First-principles data

Formula & Symmetry & Case & experiment & Functional & Remark & Result \\
\hline
Al2Re & P-3m1 & - & - & PBE & - & DOS near E$_{F}$ (about ±0.2 eV) 0.235 states/eV per atom; ⟨v$_{F}$⟩ 8.050 10⁵ m/s \\
Tm$_{3}$Ni$_{8}$Si$_{4}$ & No. 186 & - & - & PBE & - & a-axis length 8.372 Å; lattice constant c 6.924 Å \\
ZnGeSe$_{2}$ & No. 99 & - & - & rVV10 & without LO-TO splitting & highest optical phonon frequency at Γ 199 cm⁻¹ \\
Sc$_{2}$TiSiO$_{7}$ & No. 8 & - & - & MACE-MPA-0 (machine-learned potential) & - & V/N 12.7 Å^3/atom \\
Sb$_{2}$Ga$_{2}$N$_{3}$As & No. 8 & - & - & LDA & - & DOS(E$_{F}$) 0.015 states/eV per atom \\
MoSiC2 & P3m1 & - & - & PBEsol & - & a-axis length 3.097 Å; lattice constant c 10.99 Å; density 5.388 g cm⁻³; ⟨d$_{NN}$⟩ 1.926 Å; shortest center-to-vertex distance in the C coordination polyhedron 1.882 Å; longest center-to-vertex distance in the C coordination polyhedron 2.101 Å \\
W5GeSi9 & Fmm2 & - & - & PBE & - & V/N 13.9 Å^3/atom \\
Al$_{5}$As$_{4}$Sb & No. 160 & - & - & GFN1-xTB (tight binding) & without LO-TO splitting & highest optical phonon frequency at Γ 408 cm⁻¹ \\
LiNbO3-type ZnGeO3 & R3c & -2% biaxial strain in the (10-10) plane & - & LDA & - & calculated direct gap E$_{g}$,dir 2.139 eV \\
Cd2Hg2SSeTe2 & Pmm2, No. 25 & - & - & Stillinger-Weber (force field) & - & incompressibility 49 GPa \\
Cd$_{2}$SnZnO$_{4}$ & No. 38 & - & - & PBE+D3(BJ) & - & V/N 13.9 Å^3/atom \\
PdNi$_{3}$Si$_{2}$ & No. 164 & - & - & r2SCAN & - & calculated band-gap energy 0.00 eV \\
Na$_{3}$SbO$_{4}$ & No. 217 & - & - & r2SCAN & - & density 3.982 g cm⁻³; ⟨d$_{NN}$⟩ 2.102 Å; a-axis length 5.967 Å; first-shell ⟨d⟩ at the O site 1.898 Å \\
lanarkite-type Pb$_{2}$MoO$_{5}$ & - & +2% axial strain along [010] at fixed cross-section & - & r2SCAN & - & m$_{h}$* (harmonic average over directions) 2.320 mₑ; strain-induced change in total energy 1.234 meV/atom; uniaxial stress (+ tensile, − compressive) 1.464 GPa \\
La$_{4}$Ga$_{2}$N$_{5}$ & No. 12 & - & - & PET-OMat-S (machine-learned potential) & - & formation enthalpy -0.98 eV/atom \\
HfSiO$_{4}$ & No. 216 & (001) biaxial strain, ε = -0.8% & unstrained HfSiO4 (phase not stated): electronic permittivity 3.8 & PBE & - & frequency of the lowest Γ-point optical mode (negative values denote imaginary frequencies) 28.17 cm⁻¹; one-third of the trace of the high-frequency dielectric tensor 2.233; zero-frequency electronic refractive index (directional average) 1.494; birefringence Δn (n$_{e}$ − n$_{o}$) 0.010 \\